K2MgGeSe4 (I-42m) by MACE-MPA-0 (machine-learned potential) → bulk modulus 20 GPa
Y2SiS (#141) by PET-OMAD-S (machine-learned potential) → bulk modulus 77 GPa
ordered BaMg0.75Cd0.25 (#229) by BEEF-vdW → bulk modulus 17 GPa
K3Ag3Sb2 (#166) by r²SCAN → bulk modulus 22 GPa
MnCo3 (R-3m) by GGA-PBEsol (remark: doubtful) → bulk modulus 217 GPa
Ni8Au (#139) by GGA-PBEsol → bulk modulus 221 GPa
Zr3MoAl2N2 (#156) by GGA-PBEsol → bulk modulus 159 GPa
La7YGe3Se5 (#160) by PET-OMat-S (machine-learned potential) → bulk modulus 61 GPa